{"formula": "Lu₂Si₂Se₇", "sg": "#12", "xc": "r2SCAN meta-GGA", "polycrystalline shear modulus in the Voigt-Reuss-Hill approximation [GPa]": 24.45, "VRH-averaged elastic modulus E [GPa]": 63.57, "Hill-averaged Poisson ratio": 0.300, "v_L (polycrystal) [km/s]": 4.038, "polycrystalline transverse sound velocity [km/s]": 2.158}
{"formula": "CuPtNiGa", "sg": "#129", "xc": "MACE-MPA-0 (machine-learned potential)", "polycrystalline shear modulus in the Voigt-Reuss-Hill approximation [GPa]": 54.14, "VRH-averaged elastic modulus E [GPa]": 146.9, "single-crystal elastic constant C11 [GPa]": 234.4, "single-crystal elastic constant C12 [GPa]": 135.1, "single-crystal elastic constant C13 [GPa]": 156.9, "single-crystal elastic constant C33 [GPa]": 183.1}
{"formula": "Pt₄HgCu₅", "sg": "#123", "xc": "PET-OMat-S (machine-learned potential)", "polycrystalline shear modulus in the Voigt-Reuss-Hill approximation [GPa]": 46.35, "VRH-averaged elastic modulus E [GPa]": 126.6, "single-crystal elastic constant C11 [GPa]": 236.0, "single-crystal elastic constant C12 [GPa]": 114.6, "single-crystal elastic constant C13 [GPa]": 138.9, "single-crystal elastic constant C33 [GPa]": 167.9}
{"formula": "PbGeTe₆", "sg": "#123", "xc": "MACE-MPA-0 (machine-learned potential)", "polycrystalline shear modulus in the Voigt-Reuss-Hill approximation [GPa]": 16.83, "VRH-averaged elastic modulus E [GPa]": 44.42, "single-crystal elastic constant C11 [GPa]": 98.85, "single-crystal elastic constant C12 [GPa]": 17.55, "single-crystal elastic constant C13 [GPa]": 8.20, "single-crystal elastic constant C33 [GPa]": 104.7}
{"formula": "YInHf2O7", "sg": "Imma", "case": "on the lattice of YInIr2O7", "xc": "SevenNet-l3i5 (machine-learned potential)", "polycrystalline shear modulus in the Voigt-Reuss-Hill approximation [GPa]": 80.96, "VRH-averaged elastic modulus E [GPa]": 217.1, "Hill-averaged Poisson ratio": 0.341, "v_L (polycrystal) [km/s]": 6.303, "polycrystalline transverse sound velocity [km/s]": 3.097, "Debye temperature from elastic constants [K]": 451.9}
{"formula": "La₄Pd₃Rh", "sg": "#2", "case": "P1 chemical order, 50% hetero-pairs", "xc": "PET-MAD-S 1.6 (machine-learned potential)", "polycrystalline shear modulus in the Voigt-Reuss-Hill approximation [GPa]": 13.94, "VRH-averaged elastic modulus E [GPa]": 38.75, "largest normal-mode wavenumber at the simulation cell's Brillouin-zone center [cm^-1]": 133.4, "energy difference ΔE with respect to the Cm ordered configuration [meV/atom]": -5.262, "Hill-averaged Poisson ratio": 0.390, "v_L (polycrystal) [km/s]": 3.061}
{"formula": "NaLi₂LaP₂", "sg": "#164", "xc": "PET-OMAD-S (machine-learned potential)", "polycrystalline shear modulus in the Voigt-Reuss-Hill approximation [GPa]": 38.45, "VRH-averaged elastic modulus E [GPa]": 91.60, "single-crystal elastic constant C11 [GPa]": 110.7, "single-crystal elastic constant C12 [GPa]": 26.20, "single-crystal elastic constant C13 [GPa]": 25.76, "single-crystal elastic constant C33 [GPa]": 75.15}
{"formula": "CuSbAs₂", "sg": "#122", "xc": "SevenNet-0 (machine-learned potential)", "polycrystalline shear modulus in the Voigt-Reuss-Hill approximation [GPa]": 2.17, "VRH-averaged elastic modulus E [GPa]": 6.42, "single-crystal elastic constant C11 [GPa]": 51.96, "single-crystal elastic constant C12 [GPa]": 49.48, "single-crystal elastic constant C13 [GPa]": 51.49, "single-crystal elastic constant C33 [GPa]": 66.99}
{"formula": "InHO", "sg": "#2", "xc": "rev-vdW-DF2", "polycrystalline shear modulus in the Voigt-Reuss-Hill approximation [GPa]": 12.04, "VRH-averaged elastic modulus E [GPa]": 31.40, "Hill-averaged Poisson ratio": 0.304}
{"formula": "TaW₄CrN₆", "sg": "#187", "xc": "MACE-MPA-0 (machine-learned potential)", "polycrystalline shear modulus in the Voigt-Reuss-Hill approximation [GPa]": 154.1, "VRH-averaged elastic modulus E [GPa]": 406.0, "single-crystal elastic constant C11 [GPa]": 610.0, "single-crystal elastic constant C12 [GPa]": 307.6, "single-crystal elastic constant C13 [GPa]": 215.5, "single-crystal elastic constant C33 [GPa]": 644.2}
{"formula": "Pt₂NiAgAl₈", "sg": "#10", "xc": "EAM (force field)", "polycrystalline shear modulus in the Voigt-Reuss-Hill approximation [GPa]": 47.44, "VRH-averaged elastic modulus E [GPa]": 125.9, "Hill-averaged Poisson ratio": 0.327, "v_L (polycrystal) [km/s]": 5.144, "polycrystalline transverse sound velocity [km/s]": 2.607, "Debye temperature from elastic constants [K]": 350.3}
{"formula": "Sr2In2Bi", "sg": "Cmmm", "xc": "MACE-MPA-0 (machine-learned potential)", "remark": "doubtful: it relaxed to a cell whose proportions differ from the given one's by over 8%", "polycrystalline shear modulus in the Voigt-Reuss-Hill approximation [GPa]": 12.60, "VRH-averaged elastic modulus E [GPa]": 33.06, "Hill-averaged Poisson ratio": 0.312, "v_L (polycrystal) [km/s]": 2.725, "polycrystalline transverse sound velocity [km/s]": 1.426, "Debye temperature from elastic constants [K]": 148.2}
{"formula": "NbRu₂Li", "sg": "#225", "xc": "PET-OMat-S (machine-learned potential)", "polycrystalline shear modulus in the Voigt-Reuss-Hill approximation [GPa]": 56.45, "VRH-averaged elastic modulus E [GPa]": 153.4, "single-crystal elastic constant C11 [GPa]": 247.2, "single-crystal elastic constant C12 [GPa]": 148.5, "single-crystal elastic constant C44 [GPa]": 61.76, "Hill-averaged Poisson ratio": 0.359}
{"formula": "AuCuF₆", "sg": "#148", "xc": "SevenNet-l3i5 (machine-learned potential)", "polycrystalline shear modulus in the Voigt-Reuss-Hill approximation [GPa]": 12.42, "VRH-averaged elastic modulus E [GPa]": 31.75, "single-crystal elastic constant C11 [GPa]": 35.06, "single-crystal elastic constant C12 [GPa]": 7.86, "single-crystal elastic constant C13 [GPa]": 23.36, "single-crystal elastic constant C33 [GPa]": 57.78}
{"formula": "V₆OsCo", "sg": "#200", "xc": "SevenNet-l3i5 (machine-learned potential)", "polycrystalline shear modulus in the Voigt-Reuss-Hill approximation [GPa]": 64.11, "VRH-averaged elastic modulus E [GPa]": 177.0, "single-crystal elastic constant C11 [GPa]": 322.9, "single-crystal elastic constant C12 [GPa]": 208.8, "single-crystal elastic constant C44 [GPa]": 69.27, "Hill-averaged Poisson ratio": 0.381}
{"formula": "SrCaCuO₂F₂", "sg": "#63", "xc": "SevenNet-0 (machine-learned potential)", "polycrystalline shear modulus in the Voigt-Reuss-Hill approximation [GPa]": 44.39, "VRH-averaged elastic modulus E [GPa]": 114.7, "Hill-averaged Poisson ratio": 0.292, "v_L (polycrystal) [km/s]": 5.815, "polycrystalline transverse sound velocity [km/s]": 3.154, "Debye temperature from elastic constants [K]": 435.9}